Crystal, Space group, Case, Method, Remark, Isotropic ⁶⁹Ga hyperfine coupling a [MHz], Axial ⁶⁹Ga hyperfine coupling b (A∥ = a + 2b) [MHz]
wurtzite gallium nitride, "P6_3mc, no. 186", "phosphorus–manganese defect pair (P_N–Mn_Ga), charge +2, spin 1, about C3v symmetry, nucleus: Ga with 4 N at 1.94 to 1.98 Å, 4.82 Å from the atom with the most spin", r2SCAN on HSE06 geometries, the isotropic part lacks core polarization; in a test radical the isotropic part was over 25% off the all-electron value, 0.80, 0.26